Simulation summary

GW (G0W0 from HSE06) gives Mg3SnSi2O8 (space group C2/m, No. 12) (ε_biax = -1% in the (100) plane) a theoretical band gap of 4.2 eV.

MGGAC predicts that TaS2 (space group R-3m) (at 2 GPa) has a density of states within about 0.2 eV of the Fermi level of 0.478 states/eV per atom and a mean Fermi velocity of 5.525 10⁵ m/s.

PET-OMat-S (machine-learned potential) gives Hf4Ni3Co (space group Pmmm, No. 47) an energy of formation of -0.4 eV per atom.

SevenNet-l3i5 (machine-learned potential) predicts that Ge5SSe3Te (space group R3m) (R3m order with 14% unlike pairs) has a volume of 25 Å³ per atom.